Computed values

DFT (r2SCAN) gives Sn substituting for Sb in Ti10Al3Sb3 (P-62m) (1 in 6) a lattice parameter along the a axis of 7.870 Å, a cell parameter along the c axis of 5.310 Å, an average distance from the dopant site to its 11 nearest neighbors of 2.868 Å and a relative change in volume per atom of 0.182 %.

r2SCAN+D3(BJ) gives an atomically thin sheet of trigonal FGaS (P3m1) (2-layer-thick film) (remark: doubtful) a conduction band minimum below the vacuum level of 3.26 eV.

r2SCAN+SOC gives lutetium on the antimony site (site 1 of 2) in trigonal GST-147 (1-in-12 replacement) (remark: doubtful: it includes the strain energy of another functional's geometry) a ΔE_sub of -3.39 eV.

DFT (PBEsol) predicts that LaGaSbBi (C2221) has a cell volume per atom of 27.9 Å³/atom.

DFT (r2SCAN) predicts that YCoF5 (C2/c) has a maximum atom-resolved spin moment of 2.684 Bohr magnetons.

MGGAC gives tetragonal AsNbO8Yb2 (I-4m2) a conduction-band effective mass of 0.72 m₀.

hybrid DFT (HSE06) predicts that a (11-20)-oriented surface of rhombohedral ordered BaSe0.5Te0.5 (R-3m) (slab thickness = 9.5 Å) has a theoretical minimum direct band gap of 2.671 eV.

optB88-vdW predicts that a Bi_Ge center in orthorhombic CuGe2Ni5 (Pbam) (1 in every 8 substituted) (remark: doubtful: it includes the strain energy of another functional's geometry) has a ΔE_sub of 2.29 eV.